Computed values

Ti₄BiN₂S (11-20) surface [No. 187], d_slab = 8.0 Å
functional: HSE12
density of electronic states g(E) within roughly 0.2 eV on either side of the Fermi level: 0.330 states/eV per atom

YPtZnAl₂ [No. 107]
functional: DFT (PBEsol)
density of electronic states g(E) within roughly 0.2 eV on either side of the Fermi level: 0.500 states/eV per atom
VRH shear modulus G: 38.03 GPa
isotropic Young's modulus in the Voigt–Reuss–Hill (VRH) scheme: 102.0 GPa
stiffness matrix element C11: 142.2 GPa
stiffness matrix element C12: 75.20 GPa
stiffness matrix element C13: 92.83 GPa

YRhNiB₂C (100) surface [No. 119], d_slab = 7.2 Å
functional: DFT (PBEsol)
density of electronic states g(E) within roughly 0.2 eV on either side of the Fermi level: 0.335 states/eV per atom

Sc5Sb4Te [I4/m]
functional: HSE06 hybrid DFT
density of electronic states g(E) within roughly 0.2 eV on either side of the Fermi level: 0.209 states/eV per atom

zirconium tritelluride [No. 11], 2D sheet, 2-layer-thick film
functional: r2SCAN+D3(BJ)
density of electronic states g(E) within roughly 0.2 eV on either side of the Fermi level: 0.261 states/eV per atom

MoRuAl (110) surface [No. 107], d_slab = 8.3 Å
functional: BEEF-vdW
density of electronic states g(E) within roughly 0.2 eV on either side of the Fermi level: 0.606 states/eV per atom

PtGaSi, (101) film, about 10 Å thick (on the ordered crystal's own axes)
functional: DFT (PBEsol)
remark: doubtful
density of electronic states g(E) within roughly 0.2 eV on either side of the Fermi level: 0.464 states/eV per atom

HfNiGa [No. 189]
functional: HSE06 hybrid DFT
density of electronic states g(E) within roughly 0.2 eV on either side of the Fermi level: 0.198 states/eV per atom

CoGaGe, slab model of the (110) surface, around 10 Å in thickness, indices relative to the ordered structure's axes, outermost Co exchanged for Fe
functional: DFT-LDA
density of electronic states g(E) within roughly 0.2 eV on either side of the Fermi level: 0.809 states/eV per atom
degree of spin polarisation around EF: -26.67 %
maximum local spin moment: 1.329 μB

MnFe5Ni6 [C2/m], (100) surface, 12.2 Å film
functional: DFT (PBEsol)
density of electronic states g(E) within roughly 0.2 eV on either side of the Fermi level: 1.011 states/eV per atom
degree of spin polarisation around EF: -26.82 %
maximum local spin moment: 2.834 μB

1T-TiSSe [P3m1]
functional: LDA (VWN)
remark: doubtful: the k-mesh, or the interpolation on it, may be too coarse
density of electronic states g(E) within roughly 0.2 eV on either side of the Fermi level: 0.266 states/eV per atom

HfTi₂C (100) surface [No. 65], d_slab = 4.6 Å
functional: HSE06 hybrid DFT
density of electronic states g(E) within roughly 0.2 eV on either side of the Fermi level: 0.782 states/eV per atom

WV2O6 [P42/mnm], (100) surface, 9.3 Å film
functional: SOGGA
density of electronic states g(E) within roughly 0.2 eV on either side of the Fermi level: 0.517 states/eV per atom
degree of spin polarisation around EF: 53.22 %
maximum local spin moment: 1.530 μB

CaAu3Sn3 [P21/m], (010) surface, 9.4 Å film
functional: r2SCAN meta-GGA
density of electronic states g(E) within roughly 0.2 eV on either side of the Fermi level: 0.368 states/eV per atom

V4NiGa [Cmmm], (100) surface, 3.9 Å film
functional: MVS
density of electronic states g(E) within roughly 0.2 eV on either side of the Fermi level: 1.236 states/eV per atom

SrCoZnP [No. 129]
functional: HSEsol
density of electronic states g(E) within roughly 0.2 eV on either side of the Fermi level: 0.371 states/eV per atom
degree of spin polarisation around EF: 21.34 %
maximum local spin moment: 0.649 μB

cesium hexabromotungstate(IV) [No. 225], (111) surface, d_slab = 12.2 Å
functional: HSE03
remark: doubtful: the cells may be in different spin or electronic states, so their differences needn't come from the stated change
density of electronic states g(E) within roughly 0.2 eV on either side of the Fermi level: 1.039 states/eV per atom

Mn4GaAl5 [C2/m]
functional: TASK
density of electronic states g(E) within roughly 0.2 eV on either side of the Fermi level: 0.382 states/eV per atom
degree of spin polarisation around EF: -25.10 %
maximum local spin moment: 3.434 μB

Sc₄Co₂Au, slab model of the (0001) surface, around 14 Å in thickness, indices relative to the ordered structure's axes, outermost Sc exchanged for Y
functional: r2SCAN meta-GGA
density of electronic states g(E) within roughly 0.2 eV on either side of the Fermi level: 0.602 states/eV per atom

Pt₃Sn₄ (001) surface [No. 12], d_slab = 16.2 Å
functional: r2SCAN meta-GGA
density of electronic states g(E) within roughly 0.2 eV on either side of the Fermi level: 0.416 states/eV per atom

Au3GeSb [P-1], (010) surface, 6.2 Å film
functional: HSE06 hybrid DFT
density of electronic states g(E) within roughly 0.2 eV on either side of the Fermi level: 0.319 states/eV per atom

Co₃PdNi₂ (110) surface [No. 123], d_slab = 7.1 Å
functional: DFT (PBEsol)
density of electronic states g(E) within roughly 0.2 eV on either side of the Fermi level: 1.379 states/eV per atom
degree of spin polarisation around EF: -78.85 %
maximum local spin moment: 1.978 μB

AuInSb (11-20) surface [No. 156], d_slab = 8.1 Å
functional: SOGGA
density of electronic states g(E) within roughly 0.2 eV on either side of the Fermi level: 0.516 states/eV per atom

Pd2Au2Bi, (100) film, about 14 Å thick (on the ordered crystal's own axes), with Pt for the outermost Au
functional: HSE06 hybrid DFT
remark: doubtful: the cells may differ in a second way, such as a distortion that only some of them made, so their differences needn't come from the stated change
density of electronic states g(E) within roughly 0.2 eV on either side of the Fermi level: 0.382 states/eV per atom

MgY₂Se₃, slab model of the (001) surface, around 9 Å in thickness, indices relative to the ordered structure's axes, outermost Y exchanged for Lu
functional: SG4
density of electronic states g(E) within roughly 0.2 eV on either side of the Fermi level: 0.568 states/eV per atom

Mg₄La₂IrRh (010) surface [No. 38], d_slab = 4.1 Å
functional: optB88-vdW
remark: doubtful
density of electronic states g(E) within roughly 0.2 eV on either side of the Fermi level: 0.635 states/eV per atom

Y₄Pd₂Ag (10-11) surface [No. 166], d_slab = 8.4 Å
functional: DFT (PBEsol)
density of electronic states g(E) within roughly 0.2 eV on either side of the Fermi level: 0.926 states/eV per atom

LaRhGe (110) surface [No. 12], d_slab = 8.2 Å
functional: HSE06 hybrid DFT
density of electronic states g(E) within roughly 0.2 eV on either side of the Fermi level: 0.511 states/eV per atom

Sc₄Ir₂Rh (0001) surface [No. 166], d_slab = 14.6 Å
functional: DFT (PBEsol)
density of electronic states g(E) within roughly 0.2 eV on either side of the Fermi level: 0.537 states/eV per atom

Co₃PtPd (11-20) surface [No. 160], d_slab = 7.9 Å
functional: optPBE-vdW
density of electronic states g(E) within roughly 0.2 eV on either side of the Fermi level: 1.107 states/eV per atom
degree of spin polarisation around EF: -69.04 %
maximum local spin moment: 2.002 μB

TiNbMo₅ [No. 42]
functional: r2SCAN meta-GGA
density of electronic states g(E) within roughly 0.2 eV on either side of the Fermi level: 0.799 states/eV per atom

Ti₄Nb₄Zn (100) surface [No. 139], d_slab = 18.7 Å
functional: DFT-LDA
density of electronic states g(E) within roughly 0.2 eV on either side of the Fermi level: 1.281 states/eV per atom